With B2GP-PLYP-D3(BJ)//ωB97X-D3(BJ), we obtain for the gas-phase dissociation CF3CH2 → CH2=CF2 + F (parent molecule: 2,2,2-trifluoroethyl radical) (remark: not checked against measurements) an energy required to break the bond at T = 0 K of 2.61 eV.
With B2GP-PLYP-D3(BJ)//ωB97X-D3(BJ), we obtain for the vapor-phase elimination of atomic F from NiOF to give NiO (remark: not checked against measurements; the double hybrid and the other functionals disagree; spin-contaminated) an energy required to break the bond at T = 0 K of 5.59 eV.
With B2GP-PLYP-D3(BJ)//ωB97X-D3(BJ), we obtain for the vapor-phase elimination of atomic O from TaOI₂ to give TaI₂ (remark: not checked against measurements; a ground state's spin is unsure) an energy required to break the bond at T = 0 K of 8.34 eV.
With B2GP-PLYP-D3(BJ)//ωB97X-D3(BJ), we obtain for the gas-phase dissociation dmap → (CH3)2NCH2CHO + CH3 (parent molecule: 1-dimethylamino-2-propoxyl radical) (remark: not checked against measurements) an energy required to break the bond at T = 0 K of 0.26 eV.